DFT results

When CsKBe2Br6 (Cm) (+0.75% biaxial strain in the (100) plane) is calculated with DFT-PBEsol, the energy relative to the unstrained cell is 0.381 meV/atom and the mean in-plane stress, positive in tension is 0.253 GPa.

We ran PBEsol+DMFT on TiHg (Pmma) (on the lattice of TiAu) and found that its calculated band gap is 0.00 eV.

We ran GFN1-xTB (tight binding) on CSi9 (I-4) and found that its elastic Debye temperature is 604.8 K.

When Y2ScInN4 (Cmmm) (-2% uniaxial strain along [010]) is calculated with PBEsol on HSE06 bands + SOC, the electron mobility at 300 K (mean over directions) is 243.4 cm²/(V s), the electron mobility at 300 K (along the stress) is 101.8 cm²/(V s), the electron mobility at 300 K (across the stress, on average) is 314.2 cm²/(V s), the hole mobility at 300 K (mean over directions) is 66.58 cm²/(V s), the hole mobility at 300 K (along the stress) is 124.5 cm²/(V s) and the hole mobility at 300 K (across the stress, on average) is 37.63 cm²/(V s).